First-principles data

Interstitial Au in 4H-SiC (space group P63mc) (4H polytype, charge +2, spin 1/2, about Cs symmetry) was studied in PBEsol on HSE06 geometries, where its spin population summed over all Au atoms equals 0.15 electrons, its spin population summed over all C atoms equals 0.72 electrons and its spin population summed over all Si atoms equals 0.12 electrons.
Within PBEsol on HSE06 geometries, Au on Ga's site in beta-Ga2O3 (space group C2/m) (charge -1, spin 1/2, on the Ga site with 6 O at a mean 2.00 Å, about C1 symmetry) is found to have a spin population summed over all Au atoms of 0.52 electrons, a spin population summed over all Ga atoms of 0.02 electrons and a spin population summed over all O atoms of 0.47 electrons.
Au on Si's site in zinc-blende SiGe (space group F-43m) (an ordered alloy, charge 0, spin 1/2, about Cs symmetry) was studied in PBEsol on HSE06 geometries (remark: not the lowest state that a search found; the ground state is unsure; sensitive to the k-mesh), where its spin population summed over all Au atoms equals 0.13 electrons, its spin population summed over all Ge atoms equals 0.53 electrons and its spin population summed over all Si atoms equals 0.33 electrons.